Simulation summary

DFT-r2SCAN predicts that Ag3Al5La2 (P-4m2) has an average Bader volume of La of 23.8 Å³, an average Bader volume of Ag of 24.9 Å³ and an average Bader volume of Al of 18.7 Å³.
DFT-r2SCAN gives Au2CaGa6 (P4/mmm) an interband ε2 at 0.5 eV of 76, an interband ε2 at 0.75 eV of 69, an interband ε2 at 1 eV of 79, an interband ε2 at 1.25 eV of 58, an interband ε2 at 1.5 eV of 43 and an interband ε2 at 2 eV of 27.